First-principles data

TiSi2O6 (C2) was studied in DFT (PBE), where its density equals 2.407 g cm⁻³, its average nearest-neighbour interatomic distance equals 1.653 Å, its lattice constant a equals 9.476 Å, its unit-cell edge length b equals 5.053 Å, its c equals 5.767 Å and its β (conventional cell) equals 91.20 degrees.